1. double perovskite In$_{2}$MnNiO$_{6}$: r²SCAN+U energy of formation -1.75 eV/atom
2. CoHfC$_{2}$ (P4/nmm, tetragonal): DFT-r2SCAN energy of formation -0.29 eV/atom